{"formula": "clean (111) facet of Cu", "case": "dicobalt hexacarbonyl tert-butylacetylene adsorbed, 1.48 nm² cell", "xc": "optB88-vdW//r2SCAN+rVV10", "remark": "not checked against measurements; a lower, reacted state exists; the adsorbed molecule has a nearly broken bond", "molecular adsorption energy, E(surface + molecule) − E(surface) − E(molecule) [eV]": -0.78}
{"formula": "amorphous SiO2 surface with an OH density of 4.1 nm⁻²", "case": "dicarbonyl(cyclopentadienyl)(ethyl)ruthenium adsorbed on a full inhibitor layer of acetic acid (bound by AcOH + OH* → C2H3O2* + H2O; 3.4 per nm²), 1.45 nm² cell", "xc": "transition-state theory on optB88-vdW//r2SCAN+rVV10", "remark": "not checked against measurements; one patch of a glass that a learned potential made; the slab has a lower form; with estimated vibrations", "Arrhenius parameter E_a of molecular desorption at 250 °C [eV]": 0.84, "lg(k_des/s⁻¹), molecular desorption, T = 150 °C": 7.9, "lg(k_des/s⁻¹), molecular desorption, T = 250 °C": 9.9, "lg(k_des/s⁻¹), molecular desorption, T = 350 °C": 11.1}
{"formula": "amorphous HfO2 surface with an OH density of 6.7 nm⁻²", "case": "reaction O-H* + Hf(NMe2)4 → O-Hf(NMe2)3* + HNMe2 (Hf(NMe2)4 = tetrakis(dimethylamido)hafnium) at a full inhibitor layer of butyl(dimethylamino)dimethylsilane (bound by SiMe2(nBu)(NMe2) + H* → SiC6H15* + C2H7N; 2.5 per nm²), 1.19 nm² cell, gas at 10 Pa", "xc": "transition-state theory on optB88-vdW//r2SCAN+rVV10", "remark": "not checked against measurements; a surface atom is drawn up, over an unknown barrier; an unconfirmed saddle; one patch of a glass that a learned potential made; with estimated vibrations", "log10 of the rate constant from the adsorbed state in s⁻¹ at 250 °C": -17.1}
{"formula": "clean (110) facet of W", "case": "tetrakis(dimethylamido)hafnium adsorbed on a full inhibitor layer of octylphosphonic acid (bound by OctPO3H2 → PC8H18O3* + ½ H2; 5.4 per nm²), less one molecule per cell,, 1.48 nm² cell", "xc": "transition-state theory on optB88-vdW//r2SCAN+rVV10", "remark": "not checked against measurements; the reference layer relaxed to a lower form; with estimated vibrations", "lg(k_des/s⁻¹), molecular desorption, T = 150 °C": 11.6}
{"formula": "a-Si3N4 with an areal density of 4.3 per nm² for NH2 and 4.3 per nm² for NH", "case": "reaction NH2* + ethanedithiol → C2H5S2* + NH3 (ethanedithiol = 1,2-ethanedithiol), 1.16 nm² cell, gas at 10 Pa", "xc": "transition-state theory on ωB97M-V//r2SCAN+rVV10", "remark": "r2SCAN+rVV10 missed its lab check on sticking probabilities; its edge-sharing tetrahedra may be unusually reactive; one patch of a glass that a learned potential made; the saddle covers only part of the step; the slab has a lower form", "base-10 logarithm of the reverse rate coefficient in s⁻¹ at 250 °C": 1.8}
{"formula": "bare TiN(100)", "case": "reaction RuCpEt(CO)2 → Ru(C5H5)Et(CO)* + CO* (RuCpEt(CO)2 = dicarbonyl(cyclopentadienyl)(ethyl)ruthenium), 1.16 nm² cell, gas at 10 Pa", "xc": "transition-state theory on r2SCAN+rVV10", "remark": "this method missed its lab check on sticking probabilities; with estimated vibrations", "base-10 logarithm of the Arrhenius A factor for reaction from the adsorbed precursor state in s⁻¹ at 250 °C": 13.6, "log10 of the rate constant from the adsorbed state in s⁻¹ at 250 °C": 2.8}
{"formula": "hydroxylated wurtzite ZnO(0001), with 5.6 bridging OH per nm²", "case": "reaction O-[C3H9Si]* + Hf(NMe2)4 → O-Hf(NMe2)3* + [C3H9Si]NMe2 (Hf(NMe2)4 = tetrakis(dimethylamido)hafnium) at a full inhibitor layer of (dimethylamino)trimethylsilane (bound by SiMe3(NMe2) + H* → SiC3H9* + C2H7N; 2.8 per nm²), 1.44 nm² cell", "xc": "optB88-vdW//r2SCAN+rVV10", "remark": "not checked against measurements; a higher saddle may lie on the way; from a constrained structure, not a true saddle; the polar slab has an unscreened field", "ΔE‡ relative to the separated reactants [eV]": 2.47, "activation energy E_a referenced to the adsorbed state [eV]": 3.23}
{"formula": "clean (0001) facet of Ru", "case": "reaction SiH2(NEt2)2 → C8H21N2Si* + H* (by C-H scission; SiH2(NEt2)2 = bis(diethylamino)silane) at a full inhibitor layer of butanethiol (bound by BuSH → C4H9S* + ½ H2; 5.7 per nm²), 1.57 nm² cell", "xc": "r2SCAN+rVV10", "remark": "an unconfirmed saddle; the inhibitors move aside, over an unknown barrier", "QTAIM charge of the reacting Ru atom at the transition state [e]": 0.13, "QTAIM charge of the reacting C atom at the transition state [e]": -0.17, "QTAIM charge of the reacting H atom at the transition state [e]": -0.07}
{"formula": "clean (110) facet of Mo", "case": "reaction [C4H9S]* + ZnEt2 → Et* + [C4H9S]ZnEt* (ZnEt2 = diethylzinc) at a full inhibitor layer of butanethiol (bound by BuSH → C4H9S* + ½ H2; 5.9 per nm²), less one molecule per cell,, 1.54 nm² cell", "xc": "optB88-vdW//r2SCAN+rVV10", "remark": "not checked against measurements; from a constrained structure, not a true saddle; the top may be a constrained point on the way into the layer", "ΔE‡ relative to the separated reactants [eV]": -0.05}
{"formula": "amorphous MoO3 with 4.1 OH per nm² (a model of molybdenum's native oxide)", "case": "reaction C6H11* + H2O → C6H12O + H* at a full inhibitor layer of 3-hexyne (bound by hexyne + H* → C6H11*; 2.7 per nm²), 1.46 nm² cell, gas at 10 Pa", "xc": "transition-state theory on rev-vdW-DF2//r2SCAN+rVV10", "remark": "r2SCAN+rVV10 missed its lab check on layers' densities and losses; a higher saddle may lie on the way; an unconfirmed saddle; one patch of a glass that a learned potential made; with estimated vibrations", "log10 of the rate constant from the adsorbed state in s⁻¹ at 250 °C": -4.1}
{"formula": "amorphous Al2O3 surface with an OH density of 7.2 nm⁻²", "case": "reaction [C2H5S2]* + MoCl5 → Cl* + [C2H5S2]MoCl4 at a full inhibitor layer of 1,2-ethanedithiol (bound by ethanedithiol + OH* → C2H5S2* + H2O; 2.7 per nm²), 1.11 nm² cell, gas at 10 Pa", "xc": "transition-state theory on optB88-vdW//r2SCAN+rVV10", "remark": "not checked against measurements; one patch of a glass that a learned potential made; the separated products may be too high; the slab has a lower form; with estimated vibrations", "Arrhenius activation energy for desorption of the gaseous product at 400 °C [eV]": 1.32, "common logarithm of k_des in s⁻¹ for the volatile product at 400 °C": 10.0}
{"formula": "AlN(0001) terminated by 75% Al-NH2 and 25% Al-NH3, following the surface step N-H(s) + MoOF4 → N-MoOF3(s) + HF", "case": "reaction MoOF3* + H2 → MoHOF2* + HF, 1.00 nm² cell, gas at 10 Pa", "xc": "transition-state theory on rev-vdW-DF2//r2SCAN+rVV10", "remark": "not checked against measurements; the polar slab has an unscreened field; the precursor's own reaction is doubtful; the reference surface relaxed to a lower form", "log10(r_net / s⁻¹) per site at 150 °C, competing reactions neglected": -13.9, "log10(r_net / s⁻¹) per site at 250 °C, competing reactions neglected": -10.8, "log10(r_net / s⁻¹) per site at 350 °C, competing reactions neglected": -8.7, "log10(r_net / s⁻¹) per site at 450 °C, competing reactions neglected": -7.2}